At the GGA-PBEsol level, ordered LiGaSi₀.₇₅Ge₀.₂₅ (space group P-43m, #215) shows a longitudinal sound speed in the polycrystalline material of 5.680 km/s, a polycrystalline shear wave velocity of 3.439 km/s and a θD from the mean sound velocity of 440.2 K.
According to SevenNet-l3i5 (machine-learned potential), ordered In₁.₅Ga₀.₅NAs (space group Pm, #6) has a longitudinal sound speed in the polycrystalline material of 3.831 km/s, a polycrystalline shear wave velocity of 1.737 km/s and a θD from the mean sound velocity of 214.6 K.